Zn3SSe2 (I-4m2, No. 119) | PET-OMat-S (machine-learned potential) | lowest optical-branch frequency at the BZ center (negative for an imaginary mode): 65.67 cm^-1 | mean phonon thermal conductivity κ_ph at a temperature of 300 K: 13.08 W m⁻¹ K⁻¹ | phonon thermal conductivity κ_ph in the plane normal to c at 300 K: 13.82 W m⁻¹ K⁻¹ | c-axis lattice thermal conductivity at 300 K: 11.60 W m⁻¹ K⁻¹ | Tr(κ_L)/3 at 300 K with zero isotopic mass variance: 13.62 W m⁻¹ K⁻¹
TiPtSSe3 (P3m1, No. 156) | rVV10 | lowest optical-branch frequency at the BZ center (negative for an imaginary mode): 31.16 cm^-1
ZrNiCuSi2 (I-4m2, No. 119) | DFT (PBEsol) | lowest optical-branch frequency at the BZ center (negative for an imaginary mode): 165.3 cm^-1 | e-ph resistivity at 300 K (I ∥ ab): 11.87 μΩ·cm | phonon-induced electrical resistivity in the c direction at 300 K: 12.42 μΩ·cm | λ: 0.172 | electronic mean free path at T = 300 K: 14.41 nm
LiTlZrF6 (P312, No. 149), on the lattice of LiTlTiF6 | DFT (PBEsol) | lowest optical-branch frequency at the BZ center (negative for an imaginary mode): 56.50 cm^-1
AgMgBi (C2/m, No. 12) | PET-OMat-S (machine-learned potential) | lowest optical-branch frequency at the BZ center (negative for an imaginary mode): 27.23 cm^-1
NaNCO (Cmcm, No. 63) | DFT (r2SCAN) | lowest optical-branch frequency at the BZ center (negative for an imaginary mode): 91.14 cm^-1 | mean electronic dielectric constant ε_∞: 2.291 | long-wavelength refractive index n_∞ averaged over polarisation directions: 1.513
CdI2-type silicon(IV) sulfide (P-3m1, No. 164), -1.5% biaxial strain in the (0001) plane | BEEF-vdW | lowest optical-branch frequency at the BZ center (negative for an imaginary mode): 229.2 cm^-1
YSc2Au3 (P4/mmm, No. 123) | DFT (PBEsol) | lowest optical-branch frequency at the BZ center (negative for an imaginary mode): 49.35 cm^-1
ZrMoS4 (Pm), +1.5% biaxial strain in the (001) plane | HSE06+D3(BJ) | lowest optical-branch frequency at the BZ center (negative for an imaginary mode): 117.3 cm^-1
Li2PdO2 (Immm, No. 71) | DFT (r2SCAN) | lowest optical-branch frequency at the BZ center (negative for an imaginary mode): 235.5 cm^-1 | mean phonon thermal conductivity κ_ph at a temperature of 300 K: 23.14 W m⁻¹ K⁻¹ | Tr(κ_L)/3 at 300 K with zero isotopic mass variance: 24.08 W m⁻¹ K⁻¹
BaSrCa2Sb2O (I4mm, No. 107), -1.2% biaxial strain in the (001) plane | PBEsol0 | lowest optical-branch frequency at the BZ center (negative for an imaginary mode): 66.75 cm^-1
Ti3ZnAl2 (P4/mmm, No. 123) | DFT (PBEsol) | lowest optical-branch frequency at the BZ center (negative for an imaginary mode): 121.6 cm^-1 | e-ph resistivity at 300 K (I ∥ ab): 20.40 μΩ·cm | phonon-induced electrical resistivity in the c direction at 300 K: 53.70 μΩ·cm | λ: 0.387 | electronic mean free path at T = 300 K: 4.717 nm
Co5SbTe2 (I4/mmm) | rVV10 | lowest optical-branch frequency at the BZ center (negative for an imaginary mode): 73.47 cm^-1
Sn3Pb2Si3 (Amm2, No. 38), at 2 GPa | DFT (r2SCAN) | lowest optical-branch frequency at the BZ center (negative for an imaginary mode): 17.09 cm^-1
Co2IrZn (P4/mmm, No. 123) | SevenNet-0 (machine-learned potential) | lowest optical-branch frequency at the BZ center (negative for an imaginary mode): 85.51 cm^-1
WH (P63/mmc), -1.5% biaxial strain in the (0001) plane | HISS+SOC | lowest optical-branch frequency at the BZ center (negative for an imaginary mode): 159.2 cm^-1
Hf3Te2Se (R32, No. 155) | vdW-DF3-opt2 | lowest optical-branch frequency at the BZ center (negative for an imaginary mode): 88.50 cm^-1
Ga3AlN4 (P-43m, No. 215) | DFT (PBEsol) | lowest optical-branch frequency at the BZ center (negative for an imaginary mode): 189.1 cm^-1 | mean phonon thermal conductivity κ_ph at a temperature of 300 K: 117.5 W m⁻¹ K⁻¹ | Tr(κ_L)/3 at 300 K with zero isotopic mass variance: 130.2 W m⁻¹ K⁻¹
Cd3HgZn2Te6 (Cm), +2% biaxial strain in the (100) plane | Stillinger-Weber (force field) | lowest optical-branch frequency at the BZ center (negative for an imaginary mode): 43.94 cm^-1
Cd2Zn5Se7 (R3m) | PET-MAD-S 1.6 (machine-learned potential) | lowest optical-branch frequency at the BZ center (negative for an imaginary mode): 23.28 cm^-1 | mean phonon thermal conductivity κ_ph at a temperature of 300 K: 6.027 W m⁻¹ K⁻¹ | phonon thermal conductivity κ_ph in the plane normal to c at 300 K: 6.784 W m⁻¹ K⁻¹ | c-axis lattice thermal conductivity at 300 K: 4.511 W m⁻¹ K⁻¹ | Tr(κ_L)/3 at 300 K with zero isotopic mass variance: 6.242 W m⁻¹ K⁻¹
YScIn2N4 (I4/mmm, No. 139), at 8 GPa | PET-OMat-S+D3(BJ) (machine-learned potential) | lowest optical-branch frequency at the BZ center (negative for an imaginary mode): 115.3 cm^-1
AgSc2In (P4/mmm, No. 123), on the lattice of MgSc2In | PET-OMat-S (machine-learned potential) | lowest optical-branch frequency at the BZ center (negative for an imaginary mode): 67.45 cm^-1
Cd6HgTe7 (R3m) | DFT (PBEsol) | lowest optical-branch frequency at the BZ center (negative for an imaginary mode): 15.08 cm^-1 | mean phonon thermal conductivity κ_ph at a temperature of 300 K: 2.606 W m⁻¹ K⁻¹ | phonon thermal conductivity κ_ph in the plane normal to c at 300 K: 2.741 W m⁻¹ K⁻¹ | c-axis lattice thermal conductivity at 300 K: 2.337 W m⁻¹ K⁻¹ | Tr(κ_L)/3 at 300 K with zero isotopic mass variance: 2.630 W m⁻¹ K⁻¹
Ag2CdI4 (I-42m), -2.4% biaxial strain in the (100) plane | hybrid DFT (HSE06) | lowest optical-branch frequency at the BZ center (negative for an imaginary mode): 29.08 cm^-1